{"formula": "trigonal MgLaCuP2", "sg": "P3m1", "xc": "GGA-PBEsol", "softest optical mode frequency at q = 0 (negative if unstable) [cm-1]": 104.1, "directionally averaged lattice thermal conductivity κL at 300 K [W m-1 K-1]": 2.517, "lattice thermal conductivity perpendicular to the c axis at 300 K [W m-1 K-1]": 3.071, "lattice thermal conductivity κL along c at 300 K [W m-1 K-1]": 1.410, "Tr(κL)/3 at 300 K with zero isotopic mass variance [W m-1 K-1]": 2.539}
{"formula": "orthorhombic FeNi4", "sg": "Immm", "case": "+3% biaxial strain in the (100) plane", "xc": "EAM (force field)", "mean atomic volume [Å³ per atom]": 11.0}
{"formula": "trigonal SrMg2As2", "sg": "P-3m1", "case": "+4.5% uniaxial strain along [0001], other dimensions held", "xc": "B3LYP", "calculated band gap Eg [eV]": 2.57}
{"formula": "HfZr2Rh6Ga3", "sg": "Immm", "case": "at 2.5 GPa", "xc": "GGA-PBEsol", "density of states N(E) averaged over approximately EF ± 0.4 eV [states/eV per atom]": 0.301}
{"formula": "beta-molybdenum digermanide", "sg": "I4/mmm", "case": "-1.6% uniaxial strain along [001]", "xc": "r²SCAN", "remark": "without LO-TO splitting", "highest optical phonon frequency at Γ [cm-1]": 277}
{"formula": "cubic Ba2ZnSn", "sg": "Fm-3m", "xc": "SevenNet-0 (machine-learned potential)", "G_Hill [GPa]": 5.78, "Young's modulus (Voigt–Reuss–Hill average) [GPa]": 15.78, "second-order elastic constant C11 [GPa]": 22.03, "second-order elastic constant C12 [GPa]": 17.99, "second-order elastic constant C44 [GPa]": 11.29, "ν_VRH": 0.364}
{"formula": "rhombohedral Ga3Al4P3As4", "sg": "R3m", "xc": "HSE12s", "calculated lowest direct band-gap energy E_dir [eV]": 2.092}
{"formula": "tetragonal SnGe3Se8", "sg": "P-4", "xc": "GGA-PBEsol", "second-order elastic constant C13 [GPa]": 19.47, "second-order elastic constant C33 [GPa]": 33.70, "second-order elastic constant C44 [GPa]": 17.98, "ν_VRH": 0.252, "longitudinal wave speed cL in a polycrystal [km s⁻¹]": 2.492, "polycrystalline shear wave velocity [km s⁻¹]": 1.435}
{"formula": "SrZnSi", "sg": "P63/mmc", "xc": "MACE-MPA-0 (machine-learned potential)", "ΔHf [eV atom⁻¹]": -0.43}
{"formula": "Zn3BiI3", "sg": "Pm", "xc": "r²SCAN", "theoretical density [g cm⁻³]": 5.229, "average distance from each atom to its closest neighbor [Å]": 2.668, "unit-cell parameter a [Å]": 7.301, "cell parameter along the b axis [Å]": 4.482, "unit cell dimension c [Å]": 7.627, "β (conventional cell) [°]": 90.75}
{"formula": "tetragonal FeIr2Cd3", "sg": "P4/mmm", "xc": "BEEF-vdW", "remark": "not the ground state", "ΔHf [eV atom⁻¹]": 0.34}
{"formula": "trigonal SnGe3Se4", "sg": "P3m1", "xc": "HSE", "calculated band gap Eg [eV]": 0.42}
{"formula": "CdRh2In", "sg": "Fm-3m", "xc": "MACE-MPA-0 (machine-learned potential)", "mean atomic volume [Å³ per atom]": 16.9}
{"formula": "tetragonal InAl2PAs2", "sg": "I-4m2", "xc": "DFT-LDA", "directionally averaged hole effective mass (harmonic mean) [m0]": 0.205, "G_Hill [GPa]": 37.63, "Young's modulus (Voigt–Reuss–Hill average) [GPa]": 96.76, "second-order elastic constant C11 [GPa]": 134.6, "second-order elastic constant C12 [GPa]": 34.76}
{"formula": "Ca3NBi", "sg": "P63/mmc", "xc": "HSE", "calculated band gap Eg [eV]": 0.89}
{"formula": "TaRh", "sg": "Cmcm", "xc": "GGA-PBEsol", "remark": "without LO-TO splitting", "highest optical phonon frequency at Γ [cm-1]": 227}
{"formula": "tetragonal zircon bismuth vanadate", "case": "-1.6% biaxial strain in the (001) plane", "observed": "unstrained BiVO4 (dreyerite, I41/amd): density 6.25 g/cm³ (X-ray); unstrained BiVO4 (dreyerite, zircon type, I41/amd): a = 7.303 Å (single crystal, X-ray diffraction)", "xc": "r²SCAN", "unit-cell parameter a [Å]": 7.187, "unit cell dimension c [Å]": 6.512, "theoretical density [g cm⁻³]": 6.397, "average distance from each atom to its closest neighbor [Å]": 1.815, "shortest center-to-vertex distance in the Bi coordination polyhedron [Å]": 2.342, "d_max from Bi to its first coordination shell [Å]": 2.527}
{"formula": "InGaAs2O8", "sg": "Immm", "xc": "r²SCAN", "mean atomic volume [Å³ per atom]": 10.3}
{"formula": "WNi2", "sg": "Immm", "xc": "OFR2", "density of states N(E) averaged over approximately EF ± 0.2 eV [states/eV per atom]": 0.598, "average Fermi velocity [10⁵ m/s]": 4.156}
{"formula": "Mo2S2SeTe", "sg": "Cm", "xc": "HSE06+D3(BJ)", "remark": "doubtful", "average electron effective mass [m0]": 0.49}
{"formula": "rhombohedral Ga3B4P7", "sg": "R3m", "case": "on the lattice of Ga3B4As7", "xc": "WC", "calculated band gap Eg [eV]": 0.75}
{"formula": "rhombohedral Ga3Al2PSb4", "sg": "R3m", "xc": "GGA-PBEsol", "mean atomic volume [Å³ per atom]": 27.1}
{"formula": "GeSi3C4", "sg": "P-4m2", "case": "+1.5% uniaxial strain along [001]", "xc": "GGA-PBEsol", "calculated band gap Eg [eV]": 1.20}
{"formula": "monoclinic Mg4Pt3AuAl2", "sg": "C2", "xc": "r²SCAN", "mean bond length at the Al site for 4-fold coordination [Å]": 2.486}